| compound | space group | system | measured | theory | remark | result |
|---|---|---|---|---|---|---|
| cesium hexafluoroarsenate | R-3m | - | - | r²SCAN | - | shear modulus 5 GPa; Young's modulus of elasticity 14 GPa |
| CrPt4Ga2 | Ibam | - | - | r²SCAN | - | E(lowest non-FM order) − E(FM) -178 meV per magnetic atom |
| Ir7Si4 | R-3m | - | - | r²SCAN | - | shear modulus 90 GPa; Young's modulus of elasticity 244 GPa |
| lutetium sulfide | R-3m | - | Lu2S3 (corundum, R-3c): band gap 3.18 eV | rev-vdW-DF2 | - | computed band gap 2.05 eV |
| Ba7Al2Bi | Cmc21 | - | - | r²SCAN | - | ΔHf -0.34 eV atom⁻¹ |
| bismuth oxide | R-3 | - | Bi2O3 (β, tetragonal, P-421c): band gap 2.58 eV | HSE06 | - | computed lowest direct bandgap 3.56 eV |
| In2Hf4N3 | R-3m | - | - | r²SCAN | - | shear modulus 89.6 GPa; Young's modulus of elasticity 226 GPa |
| selenium dioxide | Pm | - | - | r²SCAN+rVV10 | - | net magnetic moment μ 0.00 Bohr magnetons per atom |
| Sc3Fe5Co | P-3m1 | (02-21) surface | - | r²SCAN | - | surface energy σ 2.13 J/m² |
| Sr4MnTiO8 | Cmmm | - | - | r²SCAN+U | - | compression modulus 139 GPa |
| potassium superoxide | Immm | - | - | HSE06 | - | computed lowest direct bandgap 2.30 eV |
| Re3B4 | Cmcm | isolated Cu solute atom | - | r²SCAN | - | E_sol(Cu) 2.39 eV; solution enthalpy ΔH_sol of Cu at the solid solubility limit 2.39 eV; ΔV per Cu atom -1.2 Å³; change in heat of solution ΔH_sol on going from the elemental reference to saturation 0.00 eV |
| Eu4As2O(103) slab | I4/mmm | - | - | RPBE | - | non-dissociative N2 adsorption energy with the RPBE functional -0.47 eV |
| Ti2BC | Pmma | - | - | r²SCAN | - | ΔHf -0.93 eV atom⁻¹ |
| Ga4Sb3As(210) slab | P-43m | - | - | r²SCAN+rVV10 | - | surface energy σ 0.87 J/m² |
| Li5Ba6Cu5MgGe4Si2S24 | P1 | - | - | r²SCAN | - | compression modulus 46 GPa |
| LaCo2Al9 | P6/mmm | (10-10) surface | - | r²SCAN | perhaps lowered by a distortion | surface energy σ 0.90 J/m² |
| Sc3Nb2Si3 | P6_3/mcm | - | - | r²SCAN | - | average volume per atom 17.9 Å3/atom |
| Pd2Cu(105) slab | I4/mmm | - | - | r²SCAN | - | surface energy σ 1.71 J/m² |
| Rb2NaRuBr6 | I4/m | - | - | r²SCAN+rVV10 | - | mean surface energy of the equilibrium morphology 0.29 J/m²; percentage of total facet area from the dominant form in the equilibrium morphology 36 %; flatness of the equilibrium crystal shape 1; elongation of the equilibrium crystal shape 1.04; sphericity of the equilibrium crystal shape 0.95; ΔEf (5 nm particle) -1.241 eV atom⁻¹ |
| ScNi4In(311) slab | F-43m | spin-unpolarized | - | r²SCAN | - | surface energy σ 1.92 J/m² |
| NaLa3Te4 | P6_3/mmc | - | - | r²SCAN+rVV10 | - | compression modulus 41 GPa |
| GeB2O4 | Ama2 | - | - | r²SCAN | - | ρ_calc 4.14 g/cm³; energy relative to the most stable decomposition products 127 meV/atom; cohesive energy Ec 6.03 eV atom⁻¹ |
| pyrochlore lanthanum hafnate | Fd-3m | interstitial copper atom | - | the study of a defect (r²SCAN, against HSE06's band edges) | - | defect formation enthalpy at mid-gap EF under the growth conditions most favourable to the defect 2.50 eV; formation energy of interstitial Cu at mid-gap, referenced to elemental Cu 2.50 eV |
| Sc4InSe6 | Cmcm | - | - | r²SCAN | - | net magnetic moment μ 0.00 Bohr magnetons per atom |
| Mg2Sb3I | C2/c | - | - | r²SCAN+rVV10 | - | ε_static (point-charge screening) 10.8 |
| beta-zirconium monosilicide(111) slab | - | - | - | r²SCAN | - | r²SCAN adsorption energy E_ads of molecularly adsorbed CH4 -0.22 eV |
| BaBeH4 | Pnma | - | - | r²SCAN | - | ΔHf -0.53 eV atom⁻¹ |
| W2O7(10-14) slab | R3 | - | - | r²SCAN | - | surface energy σ 0.52 J/m² |
| Y4(P2Se6)3 | P321 | - | - | HSE06 | - | average volume per atom 32.6 Å3/atom |
| Al2Te2Se | Cc | zinc replacing aluminum | - | the study of a defect (r²SCAN+rVV10, against HSE06's band edges, with one trapped carrier's self-interaction removed) | - | defect formation enthalpy at mid-gap EF under the growth conditions most favourable to the defect 0.42 eV |
| Cd2SeS | I4_1/amd | - | - | the study of doping limits (r²SCAN+rVV10, against HSE06's band edges) | - | n-type doping limit below the conduction band minimum -1.04 eV |